DFT (PBEsol) run on BaRuIrGe2 (barium ruthenium iridium germanide) (space group I-4m2) finished: electrical resistivity at 300 K = 21.5 μΩ-cm
DFT-LDA run on RbO2Cl (space group Cmcm) finished: computed minimum direct band gap = 2.608 eV
HSE06 hybrid DFT run on Bi4Se3O4 (space group Amm2), -3.6% biaxial strain in the (010) plane finished: maximum distance from O to its first-shell neighbors = 2.383 Å, strain along the (010) plane normal = 2.964 %
BLYP run on RbKNaRhH6 (space group P3m1) finished: B0 = 12 GPa